First-principles data

Calculations on silicon monoselenide (No. 36) with HSE yield a HSE06 energy gap of a single layer in vacuum of 1.48 eV.